Relaxed structures from a DFT study of an As vacancy near the interface of Al2O3 on As-terminated In0.5Ga0.5As(001)

They can include metastable forms and reference structures, such as a clean host or a free molecule. Learned potentials proposed many of the starting structures, and made any amorphous part.

A periodic cell (Al58As55Ga24H4In24O81, net moment 1 μB), relaxed in r2SCAN:
246
Lattice="11.849 0 0 0 11.7451 0 -0.5169 -0.4714 31.2563" pbc="T T T"
As 0.934 0.754 0.247
As 7.943 2.067 0.206
As 4.167 4.757 0.233
As 8.134 7.778 0.263
As 10.755 4.968 0.438
H 5.283 5.783 0.352
As 0.777 6.638 0.532
As 3.493 9.398 0.647
As 9.632 9.738 0.636
In 0.014 2.826 1.561
In 5.825 8.779 1.573
Ga 2.689 11.524 1.617
In 5.772 3.005 1.709
Ga 8.564 0.057 1.755
Ga 2.692 5.799 1.946
Ga 9.053 6.024 1.881
In 11.73 8.71 1.933
As 4.152 1.369 3.033
As 10.134 1.461 3.111
As 7.452 4.484 3.127
As 4.25 7.268 3.226
As 7.298 10.236 3.224
As 1.471 4.186 3.312
As 1.454 10.218 3.349
As 10.185 7.36 3.545
Ga 8.756 2.905 4.604
In 5.718 -0.002 4.666
In 11.65 -0.019 4.705
Ga 2.906 2.806 4.702
In 5.793 5.798 4.729
Ga 2.873 8.723 4.72
In -0.066 5.72 4.805
Ga 8.708 8.837 4.801
As 7.384 1.444 6.108
As 1.483 1.401 6.173
As 4.231 4.287 6.192
As 10.086 4.311 6.193
As 1.516 7.264 6.2
As 7.351 7.317 6.206
As 4.198 10.238 6.184
As 10.1 10.274 6.23
Ga 8.739 0.007 7.643
Ga 2.864 5.79 7.644
Ga 8.746 5.844 7.645
In -0.115 8.752 7.647
Ga 2.837 -0.054 7.658
In -0.109 2.884 7.663
In 5.832 2.861 7.681
In 5.793 8.798 7.704
As 10.122 1.426 9.12
As 1.478 4.379 9.134
As 7.396 4.381 9.131
As 4.196 7.27 9.114
As 10.117 7.303 9.126
As 1.472 10.241 9.116
As 7.412 10.286 9.145
As 4.224 1.396 9.15
In -0.12 -0.035 10.597
Ga 2.848 2.892 10.58
Ga 8.78 2.921 10.576
In -0.143 5.839 10.62
In 5.775 5.825 10.619
Ga 2.836 8.75 10.557
Ga 8.789 8.819 10.614
In 5.849 -0.017 10.68
As 1.455 1.471 12.048
As 7.391 7.323 12.03
As 4.248 10.157 12.03
As 7.468 1.507 12.12
As 4.189 4.336 12.099
As 10.154 4.304 12.083
As 1.407 7.389 12.053
As 10.169 10.282 12.125
Ga 2.861 -0.071 13.364
Ga 2.731 5.848 13.431
Ga 8.747 5.818 13.434
Ga 8.921 0.123 13.612
In 5.841 2.929 13.634
In 5.862 8.764 13.609
In -0.139 2.848 13.658
In -0.095 8.857 13.679
As 4.157 1.321 14.874
As 4.112 7.225 14.9
As 10.036 7.265 14.927
As 7.519 10.373 14.932
As 1.412 4.46 15.034
As 1.567 10.438 15.04
As 7.43 4.494 15.063
As 10.371 1.35 15.347
Ga 2.765 2.8 16.288
Ga 2.967 8.871 16.322
In 5.708 -0.14 16.394
Ga 8.828 2.974 16.446
Ga 8.919 8.925 16.399
In 5.608 5.812 16.516
In 11.57 5.875 16.516
In 0.497 -0.064 17.194
As 6.692 8.03 17.503
As 4.614 3.643 17.64
As 0.877 8.005 17.561
H 8.454 0.398 17.736
As 7.363 1.453 17.729
As 4.801 9.623 17.905
As 10.803 9.53 18.035
As 10.015 4.533 18.23
H 1.242 7.665 18.993
Al 2.976 3.901 19.282
O 9.556 -0.291 19.72
O 1.382 4.6 19.718
Al 1.447 0.883 19.778
O -0.067 1.903 19.836
Al -0.185 3.695 19.833
O 6.855 5.832 19.781
Al 8.615 5.655 19.943
Al 6.901 7.773 19.895
O 2.705 2.27 20.101
Al 7.387 1.699 20.157
O 6.928 9.522 20.237
O 4.443 0.231 20.259
O 8.744 7.418 20.384
Al 10.349 1.017 20.455
O 9.068 2.287 20.498
O 3.772 5.057 20.514
Al 8.29 10.615 20.499
Al 5.57 10.715 20.546
Al 4.351 1.848 20.685
O 5.968 2.685 20.672
Al 5.426 5.664 20.803
O 7.063 0.106 20.88
Al 2.104 5.754 20.995
O 5.405 7.431 21.037
O 1.083 -0.206 21.106
O 2.604 7.434 21.377
O 11.131 3.758 21.58
O 8.713 4.908 21.579
O 0.341 6.328 21.552
Al 9.822 8.188 21.621
O -0.33 8.833 21.793
O 9.117 9.821 21.85
Al 9.267 3.265 21.991
Al 4.111 8.242 21.976
O 4.697 9.958 21.986
O 10.478 0.728 22.241
O 6.179 5.054 22.345
Al 1.052 7.796 22.333
Al 0.632 10.354 22.266
O 4.21 2.615 22.383
Al 6.052 3.252 22.402
O 1.927 4.723 22.495
O 7.705 2.514 22.604
Al 0.12 4.949 22.595
Al 7.862 5.848 22.877
Al 2.668 3.245 22.963
O 9.258 7.102 22.957
O 1.907 9.354 22.971
Al 9.716 10.808 23.172
Al 11.357 1.839 23.317
O 1.205 2.38 23.377
Al 4.746 10.916 23.536
O 5.828 0.712 23.68
O 10.023 2.969 23.658
O 4.062 7.66 23.691
O 11.398 10.689 23.745
O 8.434 -0.036 23.958
Al 7.426 1.411 23.951
O 1.192 7.262 24.044
O 3.49 0.455 24.119
O 5.982 3.111 24.249
O 7.046 7.035 24.165
O 11.399 5.123 24.291
O 6.1 9.983 24.349
O 8.23 4.806 24.353
Al 4.592 1.857 24.467
Al 2.539 8.522 24.522
O 9.039 9.383 24.506
Al 8.779 7.658 24.587
O 3.215 3.259 24.682
Al 5.362 7.143 24.755
O 3.728 9.908 24.824
Al 9.887 4.28 24.875
Al 7.695 10.389 24.934
O -0.151 1.343 25.013
Al 6.606 4.547 25.071
Al 1.415 2.293 25.276
O 5.076 5.447 25.266
Al 0.761 6.069 25.282
Al -0.194 -0.371 25.35
Al 2.978 -0.371 25.664
O 7.853 1.617 25.744
Al 3.579 4.589 25.853
O 2.404 5.827 25.922
O 9.533 6.887 25.925
O 1.3 10.681 25.908
Al 5.292 9.797 25.966
O 2.415 1.228 26.291
O 4.911 1.888 26.267
O 0.903 3.593 26.281
O 5.303 8.039 26.293
O 2.189 8.375 26.289
O 10.247 -0.067 26.436
O 9.803 3.411 26.407
Al 9.506 1.6 26.527
O 7.087 10.2 26.571
O 6.766 4.019 26.724
Al 6.53 2.251 26.751
O 0.248 6.663 26.868
O 4.379 11.043 26.862
Al 10.535 7.473 27.234
O 11.105 9.174 27.249
Al 1.094 9.489 27.321
Al 3.456 1.975 27.55
O 3.48 3.795 27.464
Al 2.076 6.917 27.463
Al 1.04 3.595 28.011
Al 5.16 7.552 28.025
Al 10.581 10.75 27.96
Al 9.641 3.635 28.245
O 3.783 6.455 28.212
Al 7.66 9.944 28.238
O 9.349 1.853 28.302
Al 6.712 4.778 28.327
O 8.383 8.387 28.327
O 6.875 1.944 28.408
O 6.544 6.516 28.425
O 0.414 11.071 28.362
O 1.82 2.071 28.623
O 1.738 8.388 28.643
Al 4.716 11.149 28.632
O 11.284 4.018 28.704
O 8.419 4.831 28.749
O 1.619 5.218 28.725
O 9.016 11.04 28.709
O 10.299 6.678 28.831
O 4.66 9.088 28.765
O 4.426 1.27 28.9
Al 3.564 4.837 28.989
O 6.513 11.096 28.994
Al 8.403 6.798 29.096
O 2.928 10.977 29.147
Al 7.979 0.736 29.184
O 5.392 4.021 29.203
Al 1.508 0.395 29.341
Al -0.186 5.628 29.448
Al 3.019 9.22 29.572
Al 5.652 2.285 29.689
H 9.564 9.448 30.467

A periodic cell (Al58As55Ga24H4In24O81, net moment 1 μB), relaxed in r2SCAN:
246
Lattice="11.849 0 0 0 11.7451 0 -0.5169 -0.4714 31.2563" pbc="T T T"
As 7.992 2.139 0.148
As 0.872 0.734 0.244
As 4.177 4.776 0.229
As 8.117 7.835 0.259
H 5.289 5.806 0.362
As 10.697 4.97 0.469
As 0.739 6.631 0.588
As 9.628 9.789 0.619
As 3.428 9.382 0.662
In -0.023 2.826 1.558
In 5.777 8.81 1.578
Ga 2.641 11.523 1.624
Ga 8.563 0.092 1.738
In 5.769 2.986 1.671
Ga 2.68 5.796 1.949
Ga 9.012 6.039 1.892
In 11.702 8.729 1.938
As 4.124 1.371 3.001
As 10.106 1.477 3.112
As 7.414 4.483 3.108
As 4.226 7.271 3.222
As 7.279 10.263 3.194
As 1.45 4.179 3.296
As 1.421 10.224 3.358
As 10.145 7.383 3.539
In 5.681 0 4.644
Ga 8.719 2.915 4.596
In 11.61 -0.015 4.701
Ga 2.876 2.797 4.685
In 5.758 5.787 4.716
Ga 2.842 8.72 4.717
In 11.749 5.721 4.776
Ga 8.665 8.849 4.791
As 7.347 1.446 6.082
As 1.448 1.397 6.152
As 4.195 4.278 6.168
As 10.055 4.315 6.168
As 1.479 7.258 6.178
As 7.312 7.316 6.178
As 4.166 10.238 6.163
As 10.061 10.277 6.212
Ga 2.794 -0.065 7.637
Ga 8.7 0.008 7.62
In 11.703 2.88 7.639
Ga 2.826 5.778 7.618
Ga 8.709 5.843 7.615
In 11.698 8.752 7.622
In 5.792 2.854 7.659
In 5.752 8.787 7.681
As 4.174 1.391 9.111
As 10.082 1.425 9.093
As 1.444 4.367 9.103
As 7.354 4.381 9.094
As 4.16 7.25 9.083
As 10.079 7.298 9.083
As 1.439 10.225 9.096
As 7.378 10.276 9.102
Ga 8.727 2.916 10.54
Ga 2.799 8.716 10.536
In -0.155 -0.038 10.565
In 5.798 -0.033 10.616
Ga 2.809 2.883 10.556
In 5.731 5.803 10.598
In 11.669 5.835 10.572
Ga 8.748 8.803 10.569
As 1.431 1.455 12.014
As 10.099 4.322 12.023
As 1.384 7.334 12.028
As 7.352 7.309 11.991
As 4.237 10.12 11.971
As 7.369 1.512 12.054
As 4.148 4.322 12.084
As 10.126 10.259 12.064
Ga 2.865 -0.106 13.3
Ga 8.703 5.817 13.409
Ga 8.804 0.088 13.48
Ga 2.683 5.796 13.456
In -0.159 2.905 13.572
In 5.768 2.902 13.636
In 5.817 8.721 13.582
In -0.13 8.823 13.607
As 4.088 1.292 14.87
As 4.075 7.203 14.91
As 10.003 7.266 14.892
As 7.488 10.324 14.883
As 1.555 10.386 14.922
As 7.365 4.502 15.038
As 10.219 1.384 15.117
As 1.422 4.368 15.069
In 5.667 -0.196 16.32
Ga 2.929 8.873 16.314
Ga 2.469 2.451 16.438
Ga 8.774 2.965 16.361
In -0.26 5.883 16.424
Ga 8.934 8.944 16.389
In 5.525 5.751 16.551
In 0.342 0.243 16.728
As 0.851 8.041 17.503
As 6.662 7.995 17.509
As 7.345 1.401 17.64
As 4.507 3.514 17.59
H 8.457 0.362 17.672
As 4.797 9.623 17.937
As 10.874 9.678 17.92
As 10.075 4.505 18.152
H 1.21 7.705 18.939
Al 3.052 3.941 19.317
O 0.059 1.965 19.806
Al -0.131 3.767 19.807
O 1.456 4.639 19.757
O 6.906 5.759 19.793
O 9.627 11.373 19.798
Al 8.668 5.523 19.88
Al 6.95 7.72 19.888
Al 7.427 1.662 20.042
Al 10.402 1.05 20.288
O 9.068 2.289 20.314
O 2.849 2.381 20.269
O 6.971 9.469 20.273
O 4.465 0.244 20.421
O 8.797 7.3 20.361
Al 5.585 10.68 20.515
O 3.836 5.056 20.596
Al 8.32 10.584 20.551
Al 1.451 1.339 20.748
Al 4.494 1.884 20.723
O 6.097 2.683 20.729
O 7.091 0.088 20.826
Al 5.506 5.614 20.84
O 0.931 -0.247 21.136
Al 2.159 5.759 21.054
O 5.479 7.373 21.097
O 2.642 7.453 21.412
O 8.858 4.696 21.483
O 11.247 3.792 21.594
O 0.385 6.355 21.565
Al 9.775 8.078 21.62
O 11.439 8.776 21.872
O 9.06 9.698 21.923
Al 9.453 2.978 21.974
Al 4.181 8.211 21.993
O 4.733 9.929 22.007
O 10.466 1.219 22.061
Al 1.075 7.825 22.333
Al 0.498 10.324 22.278
O 1.393 2.129 22.4
O 6.326 5.003 22.364
O 4.349 2.619 22.499
Al 6.222 3.189 22.474
O 1.956 4.74 22.584
Al 0.148 5.013 22.634
O 7.86 2.408 22.69
Al 8.042 5.58 22.737
Al 2.709 3.202 22.849
O 9.086 7.034 22.978
O 1.833 9.42 22.974
Al -0.254 2.005 23.1
Al 9.586 10.328 23.444
Al 4.763 10.915 23.546
O 5.918 0.69 23.734
O 4.02 7.689 23.719
O 11.256 10.768 23.704
O 10.259 3.003 23.761
Al 7.562 1.278 23.992
O 8.461 -0.238 24.08
O 1.169 7.345 24.054
O 3.555 0.498 24.179
O 6.052 3.188 24.301
O 8.346 4.776 24.31
O 11.443 5.213 24.336
Al 4.686 1.884 24.436
O 6.052 9.909 24.382
Al 2.495 8.602 24.518
O 0.439 1.378 24.618
O 6.908 6.738 24.579
O 8.904 9.135 24.626
O 2.945 3.193 24.676
Al 8.633 7.375 24.705
O 3.709 9.939 24.834
Al 9.97 4.308 24.93
Al 5.177 7.081 24.878
Al 6.612 4.795 25.001
Al 7.608 10.248 25.026
Al -0.056 -0.192 25.199
O 4.873 5.372 25.237
Al 0.683 6.255 25.337
Al 1.583 2.296 25.572
Al 3.028 -0.346 25.709
O 7.906 1.648 25.744
O 1.32 10.71 25.833
Al 3.431 4.564 25.856
O 2.265 5.806 25.99
O 9.57 6.776 26.001
Al 5.223 9.756 26.004
O 10.499 0.258 26.348
O 4.907 2.003 26.253
O 2.171 8.394 26.28
O 5.143 8.025 26.364
O 2.491 1.161 26.509
O 0.79 3.463 26.485
O 9.804 3.508 26.493
Al 9.494 1.739 26.596
Al 6.552 2.428 26.638
O 7.019 10.065 26.633
O 6.799 4.197 26.66
O 0.197 6.81 26.942
O 4.412 11.047 26.899
O 11.076 9.296 27.182
Al 10.423 7.593 27.335
Al 1.078 9.528 27.281
O 3.423 3.813 27.488
Al 2.031 6.958 27.514
Al 3.536 2.006 27.671
Al 10.673 10.919 27.848
Al 5.111 7.595 28.106
Al 1.034 3.596 28.188
O 8.572 8.375 28.25
Al 7.744 9.922 28.243
O 6.904 2.006 28.29
Al 9.648 3.714 28.344
Al 6.716 4.893 28.286
O 3.746 6.494 28.257
O 0.496 11.132 28.321
O 9.377 1.922 28.368
O 6.547 6.628 28.45
O 9.055 11.123 28.501
O 1.734 8.473 28.636
Al 4.775 11.156 28.677
O 1.894 2.119 28.78
O 11.283 4.055 28.841
O 8.404 4.911 28.782
O 1.602 5.269 28.778
O 4.662 9.143 28.833
O 4.531 1.285 28.949
O 10.325 6.718 28.919
Al 3.562 4.872 29.013
O 6.597 11.091 29.002
Al 7.983 0.78 29.116
O 5.411 4.079 29.143
Al 8.445 6.827 29.166
O 2.986 11.043 29.217
Al 1.547 0.42 29.398
Al -0.164 5.69 29.51
Al 5.759 2.361 29.65
Al 2.997 9.285 29.608
H 9.57 9.512 30.449

A periodic cell (Al58As55Ga24H4In24O81, charge +1), relaxed in r2SCAN:
246
Lattice="11.849 0 0 0 11.7451 0 -0.5169 -0.4714 31.2563" pbc="T T T"
As 0.866 0.726 0.245
As 7.99 2.129 0.162
As 4.175 4.769 0.237
As 8.117 7.837 0.263
H 5.284 5.802 0.371
As 10.696 4.969 0.475
As 0.737 6.625 0.59
As 9.626 9.786 0.622
As 3.426 9.377 0.666
In -0.025 2.821 1.553
In 5.776 8.808 1.574
Ga 2.637 11.518 1.62
Ga 8.554 0.086 1.744
In 5.764 2.984 1.681
Ga 9.013 6.041 1.896
In 11.702 8.725 1.936
Ga 2.676 5.79 1.953
As 4.118 1.367 3.001
As 10.103 1.474 3.109
As 7.413 4.483 3.109
As 4.223 7.268 3.219
As 7.272 10.257 3.197
As 1.444 4.172 3.297
As 1.419 10.22 3.356
As 10.144 7.385 3.542
In 5.675 -0.003 4.639
Ga 8.716 2.913 4.588
In 11.607 -0.019 4.69
Ga 2.872 2.793 4.681
In 5.754 5.785 4.709
Ga 2.839 8.716 4.708
In 11.746 5.718 4.769
Ga 8.662 8.849 4.787
As 1.443 1.391 6.15
As 7.343 1.443 6.075
As 4.189 4.277 6.162
As 10.05 4.314 6.162
As 1.476 7.256 6.171
As 7.309 7.313 6.174
As 4.161 10.235 6.159
As 10.059 10.28 6.207
Ga 2.79 -0.07 7.628
Ga 8.697 0.01 7.607
In 5.787 2.853 7.641
In 11.697 2.878 7.626
Ga 2.821 5.776 7.604
Ga 8.704 5.841 7.604
In 11.695 8.75 7.604
In 5.748 8.784 7.669
As 4.171 1.393 9.098
As 10.072 1.429 9.086
As 1.437 4.367 9.091
As 7.345 4.379 9.082
As 4.155 7.247 9.072
As 10.075 7.302 9.07
As 1.434 10.218 9.089
As 7.379 10.273 9.089
In -0.16 -0.035 10.542
Ga 2.804 2.884 10.534
Ga 8.719 2.923 10.525
In 11.663 5.838 10.548
Ga 2.797 8.71 10.518
In 5.801 -0.031 10.587
In 5.726 5.803 10.581
Ga 8.744 8.802 10.553
As 4.243 10.12 11.941
As 1.422 1.461 11.994
As 7.368 1.51 12.042
As 10.079 4.343 12.006
As 1.382 7.323 12.018
As 7.348 7.308 11.978
As 10.124 10.262 12.047
As 4.144 4.317 12.068
Ga 2.873 -0.1 13.245
Ga 2.688 5.788 13.441
Ga 8.688 5.827 13.406
Ga 8.799 0.081 13.459
In -0.175 2.927 13.524
In 5.771 2.908 13.616
In 5.812 8.723 13.554
In -0.137 8.816 13.577
As 4.095 1.276 14.832
As 4.072 7.207 14.883
As 10.005 7.271 14.886
As 7.466 10.341 14.86
As 1.594 10.361 14.858
As 1.382 4.382 15.046
As 7.365 4.493 15.038
As 10.195 1.426 15.079
In 5.662 -0.187 16.327
Ga 2.456 2.45 16.323
Ga 2.955 8.877 16.3
Ga 8.953 8.994 16.321
Ga 8.769 2.979 16.391
In -0.269 5.907 16.447
In 0.365 0.285 16.524
In 5.507 5.741 16.509
As 6.679 7.985 17.495
As 0.849 8.098 17.472
As 4.451 3.487 17.555
H 8.451 0.365 17.681
As 7.339 1.404 17.655
As 4.813 9.605 17.916
As 10.907 9.78 17.862
As 10.069 4.514 18.158
H 1.181 7.813 18.925
Al 3.052 3.932 19.333
O 0.053 1.956 19.792
Al -0.134 3.763 19.81
O 1.455 4.632 19.757
O 6.898 5.764 19.787
O 9.623 11.374 19.799
Al 8.66 5.529 19.898
Al 6.948 7.725 19.885
Al 7.421 1.665 20.064
Al 10.393 1.053 20.298
O 9.064 2.295 20.318
O 2.845 2.364 20.265
O 6.973 9.477 20.263
O 4.473 0.232 20.396
O 8.799 7.309 20.36
Al 5.599 10.684 20.546
O 3.84 5.053 20.587
Al 8.323 10.587 20.565
Al 4.482 1.862 20.749
O 6.078 2.679 20.729
Al 1.436 1.34 20.76
Al 5.505 5.62 20.848
O 7.096 0.089 20.852
O 0.928 -0.251 21.138
Al 2.157 5.754 21.06
O 5.479 7.381 21.093
O 2.644 7.448 21.412
O 8.842 4.706 21.497
O 11.233 3.801 21.58
O 0.389 6.35 21.567
Al 9.771 8.072 21.638
O 11.439 8.771 21.87
O 9.061 9.696 21.93
Al 9.451 2.989 21.981
Al 4.179 8.211 22
O 4.738 9.93 22.017
O 10.464 1.217 22.065
Al 1.077 7.82 22.337
Al 0.5 10.318 22.284
O 1.377 2.131 22.406
O 6.314 5 22.364
O 4.335 2.606 22.502
Al 6.212 3.188 22.477
O 1.955 4.732 22.584
Al 0.143 5.005 22.635
O 7.854 2.406 22.686
Al 8.024 5.583 22.764
Al 2.7 3.194 22.871
O 9.085 7.031 22.987
O 1.837 9.413 22.976
Al -0.263 1.983 23.123
Al 9.586 10.331 23.452
Al 4.764 10.907 23.564
O 5.915 0.685 23.736
O 4.023 7.68 23.721
O 11.258 10.766 23.707
O 10.262 3.004 23.76
Al 7.557 1.28 23.996
O 8.46 -0.235 24.081
O 1.171 7.34 24.057
O 3.554 0.488 24.191
O 6.045 3.18 24.301
O 8.341 4.757 24.321
O 11.443 5.208 24.338
O 6.057 9.905 24.392
Al 4.684 1.873 24.451
Al 2.495 8.594 24.527
O 0.439 1.365 24.633
O 6.912 6.726 24.559
O 8.906 9.138 24.633
O 2.944 3.182 24.688
Al 8.633 7.379 24.713
O 3.712 9.928 24.843
Al 9.97 4.304 24.941
Al 5.182 7.071 24.878
Al 6.611 4.776 25.017
Al 7.611 10.253 25.037
Al -0.055 -0.207 25.213
O 4.877 5.364 25.247
Al 0.685 6.249 25.341
Al 1.583 2.284 25.589
Al 3.029 -0.358 25.722
O 7.904 1.642 25.75
O 1.324 10.694 25.839
Al 3.434 4.556 25.869
O 2.265 5.795 25.993
O 9.566 6.766 26.005
Al 5.23 9.745 26.016
O 4.909 1.994 26.263
O 2.174 8.38 26.288
O 10.495 0.244 26.354
O 5.158 8.012 26.366
O 2.493 1.149 26.521
O 0.788 3.454 26.496
O 9.807 3.496 26.499
Al 9.493 1.728 26.606
O 7.023 10.061 26.643
Al 6.553 2.412 26.657
O 6.797 4.181 26.674
O 0.194 6.8 26.945
O 4.416 11.037 26.906
O 11.076 9.287 27.185
Al 10.421 7.585 27.339
Al 1.078 9.512 27.288
O 3.425 3.802 27.498
Al 2.031 6.941 27.523
Al 3.534 1.996 27.685
Al 10.673 10.907 27.857
Al 5.116 7.582 28.111
Al 1.035 3.589 28.198
O 6.906 1.991 28.306
Al 6.718 4.88 28.299
O 3.751 6.481 28.26
O 8.573 8.365 28.252
Al 7.746 9.912 28.253
O 0.497 11.121 28.326
O 9.377 1.913 28.377
Al 9.651 3.704 28.351
O 6.551 6.615 28.46
O 9.058 11.112 28.514
O 1.733 8.458 28.643
Al 4.777 11.144 28.686
O 1.895 2.111 28.789
O 8.407 4.899 28.792
O 1.602 5.267 28.78
O 4.663 9.13 28.835
O 11.285 4.047 28.853
O 10.324 6.71 28.923
O 4.531 1.273 28.96
Al 3.569 4.862 29.021
O 6.599 11.08 29.015
Al 7.986 0.767 29.13
O 5.412 4.066 29.156
Al 8.446 6.817 29.169
O 2.985 11.032 29.221
Al 1.547 0.409 29.402
Al -0.162 5.686 29.511
Al 2.998 9.273 29.61
Al 5.759 2.346 29.662
H 9.561 9.513 30.452

A periodic cell (Al58As55Ga24H4In24O81, charge -1), relaxed in r2SCAN:
246
Lattice="11.849 0 0 0 11.7451 0 -0.5169 -0.4714 31.2563" pbc="T T T"
As 8.009 2.14 0.142
As 0.881 0.733 0.243
As 4.166 4.778 0.215
As 8.11 7.803 0.25
H 5.287 5.797 0.355
As 10.678 4.944 0.455
As 0.726 6.616 0.586
As 9.624 9.776 0.611
As 3.436 9.377 0.656
In 11.819 2.818 1.562
In 5.768 2.969 1.637
In 5.784 8.794 1.574
Ga 2.647 11.515 1.625
Ga 8.584 0.088 1.72
Ga 2.676 5.799 1.938
Ga 8.999 6.013 1.88
In 11.696 8.723 1.923
As 4.127 1.365 2.997
As 10.11 1.469 3.123
As 7.403 4.46 3.102
As 4.226 7.264 3.221
As 7.29 10.255 3.183
As 1.453 4.175 3.291
As 1.418 10.211 3.352
As 10.139 7.366 3.523
In 5.685 -0.014 4.636
Ga 8.717 2.906 4.601
In 11.614 -0.026 4.704
Ga 2.876 2.788 4.684
In 5.758 5.773 4.712
Ga 2.841 8.713 4.718
In 11.743 5.711 4.772
Ga 8.662 8.833 4.785
As 7.343 1.433 6.085
As 1.449 1.389 6.154
As 4.193 4.269 6.171
As 10.053 4.306 6.173
As 1.475 7.248 6.178
As 7.311 7.303 6.178
As 4.166 10.232 6.164
As 10.059 10.263 6.209
Ga 2.795 -0.07 7.642
Ga 8.699 -0.004 7.624
In 11.701 2.871 7.641
Ga 2.823 5.77 7.624
Ga 8.708 5.835 7.621
In 11.696 8.742 7.627
In 5.79 2.843 7.665
In 5.751 8.777 7.68
As 4.171 1.383 9.121
As 10.081 1.414 9.097
As 1.442 4.357 9.11
As 7.354 4.371 9.102
As 4.158 7.245 9.088
As 10.076 7.29 9.092
As 1.438 10.218 9.101
As 7.372 10.267 9.107
Ga 2.795 8.71 10.546
In -0.157 -0.047 10.574
In 5.794 -0.043 10.63
Ga 2.807 2.875 10.57
Ga 8.724 2.903 10.55
In 5.727 5.795 10.604
In 11.667 5.827 10.582
Ga 8.747 8.798 10.577
As 1.429 1.444 12.027
As 10.104 4.304 12.034
As 1.381 7.329 12.038
As 7.348 7.302 11.998
As 4.228 10.114 11.989
As 7.362 1.506 12.066
As 4.143 4.318 12.097
As 10.121 10.253 12.076
Ga 2.854 -0.116 13.333
Ga 8.703 5.806 13.409
Ga 8.803 0.086 13.493
Ga 2.674 5.791 13.469
In -0.156 2.887 13.599
In 5.757 2.892 13.649
In 5.812 8.714 13.597
In -0.131 8.821 13.618
As 4.073 1.298 14.899
As 4.069 7.195 14.931
As 9.997 7.259 14.893
As 7.492 10.312 14.898
As 7.359 4.5 15.04
As 1.526 10.391 14.959
As 10.224 1.358 15.144
As 1.437 4.352 15.09
In 5.663 -0.202 16.32
Ga 2.91 8.867 16.328
Ga 8.773 2.957 16.35
In -0.262 5.868 16.411
Ga 8.92 8.913 16.419
Ga 2.462 2.443 16.512
In 5.535 5.751 16.574
In 0.32 0.211 16.838
As 0.845 8.006 17.527
As 6.649 8.002 17.52
As 7.345 1.396 17.637
As 4.532 3.52 17.616
H 8.457 0.356 17.668
As 4.783 9.631 17.953
As 10.848 9.616 17.956
As 10.07 4.507 18.151
H 1.218 7.637 18.952
Al 3.047 3.952 19.309
O 0.06 1.978 19.814
Al -0.133 3.778 19.802
O 1.453 4.652 19.755
O 6.907 5.764 19.797
O 9.628 11.381 19.797
Al 8.669 5.527 19.877
Al 6.95 7.725 19.892
Al 7.433 1.666 20.033
Al 10.406 1.058 20.285
O 9.072 2.294 20.315
O 2.846 2.401 20.28
O 6.971 9.473 20.279
O 4.465 0.263 20.424
O 8.794 7.302 20.365
Al 8.32 10.589 20.544
Al 5.579 10.689 20.499
O 3.831 5.067 20.599
Al 1.454 1.349 20.745
Al 4.503 1.908 20.697
O 6.113 2.693 20.726
O 7.091 0.093 20.816
Al 5.504 5.619 20.837
O 0.936 -0.236 21.139
Al 2.158 5.77 21.05
O 5.479 7.378 21.1
O 2.641 7.465 21.411
O 8.859 4.701 21.483
O 11.247 3.802 21.593
O 0.385 6.366 21.566
Al 9.78 8.088 21.61
O 11.442 8.788 21.872
O 9.063 9.707 21.92
Al 9.456 2.986 21.972
Al 4.182 8.221 21.988
O 4.731 9.939 22.001
O 10.469 1.225 22.06
Al 1.076 7.836 22.331
Al 0.501 10.334 22.278
O 1.394 2.137 22.401
O 6.327 5.01 22.364
O 4.358 2.632 22.491
Al 6.228 3.196 22.469
O 1.956 4.749 22.582
Al 0.148 5.02 22.631
O 7.867 2.415 22.692
Al 8.043 5.592 22.731
Al 2.716 3.211 22.833
O 9.093 7.044 22.974
O 1.835 9.431 22.974
Al -0.252 2.011 23.099
Al 9.588 10.338 23.439
Al 4.766 10.926 23.537
O 5.92 0.699 23.733
O 4.021 7.698 23.715
O 11.258 10.776 23.704
O 10.265 3.01 23.761
Al 7.563 1.288 23.993
O 8.464 -0.229 24.078
O 1.171 7.357 24.051
O 3.558 0.508 24.174
O 6.057 3.194 24.297
O 8.35 4.786 24.306
O 11.443 5.224 24.333
Al 4.688 1.896 24.43
O 6.056 9.919 24.376
Al 2.498 8.612 24.516
O 0.442 1.383 24.616
O 6.911 6.748 24.569
O 8.907 9.145 24.621
O 2.952 3.2 24.666
Al 8.637 7.384 24.698
O 3.712 9.949 24.83
Al 9.972 4.316 24.929
Al 5.181 7.089 24.87
Al 6.615 4.8 24.993
Al 7.611 10.256 25.022
Al -0.053 -0.185 25.2
O 4.876 5.38 25.229
Al 0.684 6.266 25.332
Al 1.59 2.304 25.563
Al 3.032 -0.336 25.704
O 7.908 1.655 25.745
Al 3.432 4.573 25.848
O 1.326 10.717 25.83
O 2.266 5.815 25.981
O 9.57 6.788 25.997
Al 5.227 9.766 25.999
O 4.91 2.015 26.249
O 10.502 0.266 26.346
O 2.176 8.402 26.278
O 5.146 8.035 26.354
O 2.496 1.171 26.503
O 0.796 3.472 26.474
O 9.808 3.516 26.491
Al 9.497 1.748 26.595
Al 6.554 2.435 26.641
O 7.022 10.069 26.629
O 6.802 4.204 26.653
O 0.196 6.824 26.933
O 4.417 11.058 26.892
O 11.08 9.307 27.179
Al 10.422 7.605 27.332
Al 1.083 9.535 27.278
O 3.419 3.823 27.481
Al 2.03 6.96 27.514
Al 3.539 2.016 27.669
Al 10.677 10.929 27.849
Al 5.115 7.604 28.097
Al 1.044 3.611 28.176
O 3.751 6.503 28.244
O 8.579 8.382 28.244
Al 7.749 9.929 28.24
O 6.906 2.017 28.293
Al 9.655 3.719 28.35
Al 6.721 4.903 28.277
O 0.501 11.143 28.317
O 9.383 1.929 28.366
O 6.552 6.638 28.43
O 9.057 11.13 28.496
O 1.737 8.48 28.633
Al 4.779 11.166 28.673
O 1.897 2.129 28.773
O 11.294 4.064 28.833
O 8.41 4.921 28.768
O 1.602 5.293 28.758
O 4.665 9.151 28.822
O 4.536 1.295 28.944
O 10.329 6.725 28.914
Al 3.577 4.883 29.007
O 6.599 11.097 28.996
Al 7.986 0.789 29.119
O 5.41 4.093 29.128
Al 8.449 6.831 29.163
O 2.99 11.051 29.211
Al 1.551 0.43 29.399
Al -0.157 5.701 29.505
Al 3.002 9.292 29.606
Al 5.76 2.376 29.659
H 9.584 9.498 30.446
